Calculated properties

Crystal; System; Functional; dTS(O–H) of the bond cleaved in the reaction [Å]; Lower bound on the magnitude of the imaginary vibrational frequency at the transition state [cm⁻¹]; Zero-point correction to the activation energy measured from the separated reactants [eV]
clean copper (111) surface; "reaction Si(OH)(OtBu)3 → C12H27O4Si* + H* (by O-H scission; Si(OH)(OtBu)3 = tris(tert-butoxy)(hydroxy)silane), surface cell area 1.48 nm²"; r2SCAN+rVV10; 1.36; 1426; -0.25